Calculations on intermetallic Cr$_2$Ru$_3$Rh$_3$Cd$_4$ (Pmmm) with GGA-PBEsol (remark: doubtful) yield a magnetic moment of 0.1 Bohr magnetons per atom.